Co7P4 (space group P-6m2), V_{P}^0 (8-fold site), periodic cell with 33 atoms / TM / D(E) averaged from about 0.4 eV below to about 0.4 eV above E_F: 0.686 states/eV per atom / spin polarisation in the vicinity of the Fermi level: -37.51 % / net spin magnetisation per cell: 11.03 μB / maximum atom-resolved spin moment: 1.768 μB